DFT results

[r2SCAN] Ba7ScB6O18 in R-3: μ_0M_s = 0.024 T, electron spin polarisation at εF = -99 %
[HSE06] Fe2Ba3Ge4O14 in C2: calculated direct band gap = 3.80 eV